DFT results

Compound  Space group  Theory  Result
NbSnK2O6  Fm-3m, No. 225  LDA  E_form -2.32 eV/atom
Rh4Sc4TeS3  P-43m, No. 215  HSE06  calculated energy gap 0.35 eV